We ran r2SCAN+rVV10 with HSE06 band edges on N incorporated on the Te sublattice (N(Te)) in Se2TeZn3 (Cc, #9) (at the allowed chemical potentials that minimize its formation energy) and found that its formation energy with Fermi level at valence band top (charge 0) is 2.75 eV and its formation energy with Fermi level at valence band top (charge -1) is 2.80 eV.

We ran r2SCAN with HSE06 band edges on Li incorporated on the Sr sublattice (Li(Sr)) in strontium magnesium copper arsenide (Sr3Mg2Cu2As4) (P-3m1, #164) (2c site (0, 0, 0.27), most favorable growth conditions for this defect) and found that its formation energy with Fermi level at valence band top (charge 0) is 0.67 eV and its formation energy with Fermi level at valence band top (charge -1) is 0.68 eV.